{"compound": "BaAu5Sn2", "space_group": "Immm, no. 71", "method": "DFT (r2SCAN)", "calculated density [g/cm^3]": 12}
{"compound": "TmCoGe2", "space_group": "Cmcm", "method": "DFT (r2SCAN)", "calculated density [g/cm^3]": 9.09}
{"compound": "Ba5RhIn", "space_group": "C2/c, no. 15", "method": "DFT (r2SCAN)", "remark": "elastically unstable", "calculated density [g/cm^3]": 4.45}
{"compound": "BiCrO4F", "space_group": "C2/m, no. 12", "method": "DFT (r2SCAN)", "calculated density [g/cm^3]": 5.10}
{"compound": "UMn2Ge2", "space_group": "I4/mmm, no. 139", "method": "DFT (r2SCAN)", "calculated density [g/cm^3]": 8.97}
{"compound": "Bi4As3S", "space_group": "Pm, no. 6", "method": "r²SCAN+rVV10", "calculated density [g/cm^3]": 8.41}
{"compound": "Ac3ZnGe", "space_group": "C2/m, no. 12", "method": "DFT (r2SCAN)", "calculated density [g/cm^3]": 7.99}
{"compound": "TaRuS4", "space_group": "Amm2", "method": "r²SCAN+rVV10", "remark": "elastically unstable", "calculated density [g/cm^3]": 6.11}
{"compound": "Ba3AgN", "space_group": "P63/mmc, no. 194", "method": "r²SCAN+rVV10", "remark": "elastically unstable", "calculated density [g/cm^3]": 5.30}
{"compound": "BaAg2SiTe2S2", "space_group": "C2", "method": "r²SCAN+rVV10", "calculated density [g/cm^3]": 5.45}
{"compound": "Bi2CuIrO6", "space_group": "P21/c, no. 14", "method": "DFT (r2SCAN)", "remark": "elastically unstable", "calculated density [g/cm^3]": 10.2}
{"compound": "Zr9Pt11", "space_group": "I4/m, no. 87", "method": "DFT (r2SCAN)", "remark": "elastically unstable", "calculated density [g/cm^3]": 13.3}
{"compound": "In2Se", "space_group": "Pnnm, no. 58", "experiment": "In2Se (phase not stated): density = 6.17 g/cm³", "method": "r²SCAN+rVV10", "calculated density [g/cm^3]": 6.15}
{"compound": "LaRhCuSn2", "space_group": "P4/nmm, no. 129", "method": "DFT (r2SCAN)", "calculated density [g/cm^3]": 8.26}
{"compound": "Ag3GaAl", "space_group": "Cmcm, no. 63", "method": "DFT (r2SCAN)", "calculated density [g/cm^3]": 8.29}
{"compound": "SrGa2O4", "space_group": "Ama2, no. 40", "method": "DFT (r2SCAN)", "calculated density [g/cm^3]": 4.71}
{"compound": "α-MnMoO4", "experiment": "density = 4.05 g/cm³ (monoclinic, 298 K)", "method": "r²SCAN+U", "calculated density [g/cm^3]": 4.14}
{"compound": "ZnCrF5", "space_group": "C2/c, no. 15", "method": "r²SCAN+U", "remark": "elastically unstable", "calculated density [g/cm^3]": 4.15}
{"compound": "Zr4CuGa", "space_group": "P4/mcc", "method": "DFT (r2SCAN)", "calculated density [g/cm^3]": 6.96}
{"compound": "BiAlO3", "space_group": "R-3c, no. 167", "experiment": "BiAlO3 (perovskite, R3c): density = 8.201 g/cm³ (from unit-cell volume)", "method": "DFT (r2SCAN)", "calculated density [g/cm^3]": 8.77}
{"compound": "Ba2CuAlF9", "space_group": "P21, no. 4", "method": "DFT (r2SCAN)", "calculated density [g/cm^3]": 4.91}
{"compound": "NiPd6Cu", "space_group": "C2/m, no. 12", "method": "DFT (r2SCAN)", "calculated density [g/cm^3]": 11.2}
{"compound": "Zr4CS", "space_group": "C2/m", "method": "DFT (r2SCAN)", "remark": "elastically unstable", "calculated density [g/cm^3]": 5.98}
{"compound": "K2NaVF6", "space_group": "R-3m, no. 166", "method": "r²SCAN+U", "calculated density [g/cm^3]": 3.10}
{"compound": "BaCoSbO5", "space_group": "C2/c, no. 15", "method": "r²SCAN+U", "calculated density [g/cm^3]": 5.79}
{"compound": "Bi5Ge2O12", "space_group": "C2/m, no. 12", "method": "DFT (r2SCAN)", "calculated density [g/cm^3]": 8.68}
{"compound": "In5Ge", "space_group": "Cmmm, no. 65", "method": "DFT (r2SCAN)", "calculated density [g/cm^3]": 7.03}
{"compound": "La2NiGa12", "space_group": "P4/nbm", "method": "DFT (r2SCAN)", "calculated density [g/cm^3]": 6.86}
{"compound": "ScFe2C2", "space_group": "Fddd, no. 70", "method": "DFT (r2SCAN)", "calculated density [g/cm^3]": 5.83}
{"compound": "GdCo2CmO6", "space_group": "Pmc21, no. 26", "method": "r²SCAN+U", "calculated density [g/cm^3]": 9.56, "net magnetic moment [μB per formula unit]": 0.00, "ΔHf (incl. SOC) [eV per atom]": -2.467}
{"compound": "BaAgTe2Se4", "space_group": "I-42m, no. 121", "method": "r²SCAN+rVV10", "calculated density [g/cm^3]": 5.99}
{"compound": "Fe2ZnAl", "space_group": "P4/mmm, no. 123", "method": "DFT (r2SCAN)", "remark": "elastically unstable", "calculated density [g/cm^3]": 6.66}